{"compound": "clean α-Al2O3(0001) surface", "system": "C atom (bonded to 3 H and C; C-C 1.48 Å) of intact adsorbed acetone, θ = 0.73 nm⁻²", "method": "PBEsol ΔSCF on r2SCAN+rVV10 geometries", "remark": "not checked against measurements", "core-level C 1s binding-energy shift (relative to C bonded to 3 H and C in gaseous acetone) [eV]": -0.30}